Simulation summary

DFT (r2SCAN) gives the bound P–vacancy pair, with the vacancy on the Ir site, in iridium monosilicide in Pnma (remark: not checked against measurements; the lowest interstitial has a host atom off its site, which may take a high barrier to reach; in the undisturbed crystal it would dissolve less, bind to vacancies more strongly and perhaps move faster) a base-10 logarithm of the number of vacancies per host atom needed to bind half of the phosphorus atoms at 100 °C of -25.2, a base-10 logarithm of the number of vacancies per host atom needed to bind half of the phosphorus atoms at 400 °C of -13.8 and a base-10 logarithm of the number of vacancies per host atom needed to bind half of the phosphorus atoms at 800 °C of -8.6. r2SCAN+rVV10 on rescaled r2SCAN geometries gives the bound P–vacancy pair, with the vacancy on the Ni site, in dinickel silicide in Pnma (energetically preferred site on the Ni sublattice) (remark: not checked against measurements; the lowest interstitial has a host atom off its site, which may take a high barrier to reach; in the undisturbed crystal it would dissolve less, bind to vacancies more strongly and perhaps move faster; includes the vacancy's move to another kind of site) a base-10 logarithm of the number of vacancies per host atom needed to bind half of the phosphorus atoms at 100 °C of -35.0, a base-10 logarithm of the number of vacancies per host atom needed to bind half of the phosphorus atoms at 400 °C of -19.7 and a base-10 logarithm of the number of vacancies per host atom needed to bind half of the phosphorus atoms at 800 °C of -12.6. RPBE on rescaled r2SCAN geometries predicts that the bound P–vacancy pair, with the vacancy on the N site, in dititanium nitride in P42/mnm (remark: not checked against measurements; the lowest interstitial has a host atom off its site, which may take a high barrier to reach; in the undisturbed crystal it would dissolve less, bind to vacancies more strongly and perhaps move faster) has a base-10 logarithm of the number of vacancies per host atom needed to bind half of the phosphorus atoms at 100 °C of -25.0, a base-10 logarithm of the number of vacancies per host atom needed to bind half of the phosphorus atoms at 400 °C of -13.7 and a base-10 logarithm of the number of vacancies per host atom needed to bind half of the phosphorus atoms at 800 °C of -8.4.